We ran PBE+D3(BJ) on a sheet of MoTe2 [P21/m] (3 layers) and found that its average nearest-neighbor distance is 2.724 angstrom, its thickness between the outermost atoms is 17.36 angstrom and its avg. interlayer spacing is 6.632 angstrom.
When a Co2TiHfSb2(11-20) slab [R3m] (8.4 Å thick film) is calculated with DFT-PBEsol, the average nearest-neighbor distance is 2.436 angstrom, the vertical distance between the film's topmost and bottommost nuclei is 6.687 angstrom and the shortest nearest-neighbor distance is 2.245 angstrom.
We ran DFT-PBE on a Cd3Se2Te(11-20) slab [P3m1] (6.7 Å thick film) and found that its average nearest-neighbor distance is 2.669 angstrom, its vertical distance between the film's topmost and bottommost nuclei is 5.139 angstrom and its shortest nearest-neighbor distance is 2.617 angstrom.
We ran PBE+D3(BJ) on an ultrathin sheet of TiS2 (titanium(IV) sulfide) [P-3m1] (thickness of 2 layers) and found that its average nearest-neighbor distance is 2.411 angstrom, its thickness between the outermost atoms is 8.457 angstrom and its avg. interlayer spacing is 5.588 angstrom.